Calculated properties

Compound	Space group	Theory	Lowest optical phonon at the zone centre (negative if imaginary) [cm⁻¹]
WMo5Pt2	P-4m2	PET-OMat-S (machine-learned potential)	80.88
MoZrTiN3	I4mm	SevenNet-0 (machine-learned potential)	54.34